Computed values

Formula & Symmetry & Theory & Result \\
\hline
CrRu$_6$Al$_5$ & Cmmm & r²SCAN & mean atomic volume 13 Å³ per atom \\
EuRu$_2$Ge$_2$ & I4/mmm & r²SCAN & number of electrons in occupied 5d states per Eu atom 1.6; occupied Eu 5d band center relative to the Fermi level -3.30 eV; number of electrons in occupied 4f states per Eu atom 6.8; occupied Eu 4f band center relative to the Fermi level -0.38 eV; number of electrons in occupied 4d states per Ru atom 7.5; occupied Ru 4d band center relative to the Fermi level -2.12 eV \\